Calculated properties

crystal	symmetry	system	method	result
Pd3Sn	I4/mmm	on the lattice of Ni3Sn	DFT-PBEsol	ρ_0λ within the basal plane 11.99 10⁻¹⁶ Ω m²; ρ_0λ along c 6.198 10⁻¹⁶ Ω m²
Nb2Pt intermetallic	I4/mcm, no. 140	-	DFT-PBEsol	ρ_0λ within the basal plane 13.47 10⁻¹⁶ Ω m²; ρ_0λ along c 11.70 10⁻¹⁶ Ω m²; ν_VRH 0.325; longitudinal acoustic velocity (polycrystalline average) 5.354 km/s; transverse sound velocity v_t of the polycrystalline aggregate 2.728 km/s; elastic Debye temperature θ_D 351.6 K
WNb2Mo3 intermetallic	P4/mmm, no. 123	-	DFT-PBEsol	ρ_0λ within the basal plane 7.123 10⁻¹⁶ Ω m²; ρ_0λ along c 8.379 10⁻¹⁶ Ω m²; ν_VRH 0.318; longitudinal acoustic velocity (polycrystalline average) 5.886 km/s; transverse sound velocity v_t of the polycrystalline aggregate 3.044 km/s; elastic Debye temperature θ_D 402.3 K
MoCu3 intermetallic	P4/mmm, no. 123	on the lattice of TaCu3	DFT-r2SCAN	ρ_0λ within the basal plane 7.258 10⁻¹⁶ Ω m²; ρ_0λ along c 8.666 10⁻¹⁶ Ω m²
trigonal BaSi2	P-3m1, no. 164	-	DFT-r2SCAN	ρ_0λ within the basal plane 26.37 10⁻¹⁶ Ω m²; ρ_0λ along c 34.24 10⁻¹⁶ Ω m²
TiPt2Ni intermetallic	I-4m2, no. 119	-	DFT-r2SCAN	ρ_0λ within the basal plane 14.99 10⁻¹⁶ Ω m²; ρ_0λ along c 12.27 10⁻¹⁶ Ω m²
CaPdZnGe	R3m	-	r2SCAN+D3(BJ)-ATM	ρ_0λ within the basal plane 13.44 10⁻¹⁶ Ω m²; ρ_0λ along c 17.54 10⁻¹⁶ Ω m²
BaAuGaSn2	I4mm	-	DFT-PBEsol	ρ_0λ within the basal plane 14.46 10⁻¹⁶ Ω m²; ρ_0λ along c 30.69 10⁻¹⁶ Ω m²; ν_VRH 0.309; longitudinal acoustic velocity (polycrystalline average) 3.402 km/s; transverse sound velocity v_t of the polycrystalline aggregate 1.788 km/s; elastic Debye temperature θ_D 202.2 K
face-centered cubic Au	-	+1.5% uniaxial strain along [111]	r2SCAN+D4	ρ_0λ within the basal plane 8.408 10⁻¹⁶ Ω m²; ρ_0λ along c 8.508 10⁻¹⁶ Ω m²
barium zinc silicide BaZn2Si	R-3m, no. 166	-	DFT-r2SCAN	ρ_0λ within the basal plane 12.87 10⁻¹⁶ Ω m²; ρ_0λ along c 15.52 10⁻¹⁶ Ω m²
HfTa2 intermetallic	P-6m2, no. 187	-	DFT-r2SCAN	ρ_0λ within the basal plane 7.612 10⁻¹⁶ Ω m²; ρ_0λ along c 11.07 10⁻¹⁶ Ω m²
Pd3CuSn2 intermetallic	P4/mmm, no. 123	-	DFT-PBEsol	ρ_0λ within the basal plane 9.462 10⁻¹⁶ Ω m²; ρ_0λ along c 11.87 10⁻¹⁶ Ω m²; ν_VRH 0.442
AgY2Sc intermetallic	P4/mmm, no. 123	on the lattice of MgY2Sc	DFT-r2SCAN	ρ_0λ within the basal plane 11.88 10⁻¹⁶ Ω m²; ρ_0λ along c 17.09 10⁻¹⁶ Ω m²
lanthanum gold silicide LaAuSi2	R-3m, no. 166	-	DFT-r2SCAN	ρ_0λ within the basal plane 50.44 10⁻¹⁶ Ω m²; ρ_0λ along c 63.10 10⁻¹⁶ Ω m²
niobium nitride NbN	R3m, no. 160	-	DFT-PBEsol	ρ_0λ within the basal plane 11.33 10⁻¹⁶ Ω m²; ρ_0λ along c 21.17 10⁻¹⁶ Ω m²
BaRh2In	R-3m	-	DFT-r2SCAN	ρ_0λ within the basal plane 12.01 10⁻¹⁶ Ω m²; ρ_0λ along c 57.98 10⁻¹⁶ Ω m²